r2SCAN run on Sr₂PtGa₄Ge₃ [P4̄m2, tetragonal] finished: ratio of absorption cross-section to particle volume for a small sphere suspended in water at wavelengths of 400 to 700 nm = 14 μm²/μm³, ratio of absorption cross-section to particle volume for a small sphere suspended in water at wavelengths of 700 to 1350 nm = 4.5 μm²/μm³
r2SCAN run on Ti4IrN2 [Cmcm], 193Ir Mössbauer spectrum finished: δIS (Ir, rel. to Ir metal) = 2.31 mm/s
r2SCAN run on ScCoBC [P4/nmm, tetragonal] finished: average volume per atom = 10.7 Å3/atom
r2SCAN run on LaIr₃P₂ [C2/m, monoclinic] finished: minimum Ir–P interatomic distance = 2.26 Å, minimum La–P interatomic distance = 2.99 Å, minimum La–Ir interatomic distance = 3.07 Å